DFT results

| crystal | space group | theory | remark | result |
|---|---|---|---|---|
| orthorhombic FeSe2 | - | r²SCAN+rVV10 | - | frequency of the strongest Raman line 197 cm⁻¹; scattering efficiency of the strongest Raman line above 50 cm⁻¹ 38479.4 10⁻⁹ per cm and steradian; scattering efficiency of all the Raman lines above 50 cm⁻¹, longitudinal ones aside 45916.8 10⁻⁹ per cm and steradian; share of the strongest Raman line in the area of all above 50 cm⁻¹, longitudinal ones aside 84 %; highest vibration at Γ, without the longitudinal shift 324 cm⁻¹ |
| SrMg2As2 | P-3m1, trigonal | r²SCAN+rVV10 | with a line 83% as strong at 253 cm⁻¹ | frequency of the strongest Raman line 111 cm⁻¹ |
| NaLuHg2O4 | Pmma | r²SCAN | - | frequency of the strongest Raman line 688 cm⁻¹; scattering efficiency of the strongest Raman line above 50 cm⁻¹ 1811.0 10⁻⁹ per cm and steradian; scattering efficiency of all the Raman lines above 50 cm⁻¹, longitudinal ones aside 2498.9 10⁻⁹ per cm and steradian; share of the strongest Raman line in the area of all above 50 cm⁻¹, longitudinal ones aside 72 %; highest vibration at Γ, without the longitudinal shift 753 cm⁻¹ |
| CuZn2InO4 | P-3m1, trigonal | r²SCAN | - | frequency of the strongest Raman line 57 cm⁻¹; scattering efficiency of the strongest Raman line above 50 cm⁻¹ 206.2 10⁻⁹ per cm and steradian; scattering efficiency of all the Raman lines above 50 cm⁻¹, longitudinal ones aside 364.6 10⁻⁹ per cm and steradian; share of the strongest Raman line in the area of all above 50 cm⁻¹, longitudinal ones aside 57 %; highest vibration at Γ, without the longitudinal shift 659 cm⁻¹ |
| SrMg2Bi2 | P-3m1, trigonal | r²SCAN+rVV10 | with a line 82% as strong at 210 cm⁻¹ | frequency of the strongest Raman line 89 cm⁻¹ |
| SbOBr | Pnma, orthorhombic | r²SCAN+D4 | - | frequency of the strongest Raman line 177 cm⁻¹; scattering efficiency of the strongest Raman line above 50 cm⁻¹ 14344.5 10⁻⁹ per cm and steradian; scattering efficiency of all the Raman lines above 50 cm⁻¹, longitudinal ones aside 19640.3 10⁻⁹ per cm and steradian; share of the strongest Raman line in the area of all above 50 cm⁻¹, longitudinal ones aside 73 %; highest vibration at Γ, without the longitudinal shift 638 cm⁻¹ |